Computed values

hcp Fe [P63/mmc], substitutional ruthenium impurity, substituted fraction x = 1/36; PBEsol (remark: doubtful: the run may have ended in a false, metastable or unconverged electronic or spin state); spin polarization around the Fermi energy 0.14 %; total spin magnetic moment of the cell 0.183 μ_B; maximum local spin moment 0.781 μ_B